Computed values

r2SCAN predicts that In<sub>4</sub>AlAs<sub>3</sub>Sb<sub>2</sub> (space group Cm, no. 8) has a volume per atom of 30 Å3/atom.
OFR2 predicts that MnRu2Bi (space group Fm-3m) has a volume per atom of 16 Å3/atom.
HSE06 gives BaSr<sub>3</sub>AsSbBr<sub>2</sub> (space group Pm, no. 6) a volume per atom of 37 Å3/atom.
r2SCAN gives intermetallic Tl<sub>7</sub>Sn<sub>3</sub> (space group C2/m, no. 12) a volume per atom of 30 Å3/atom.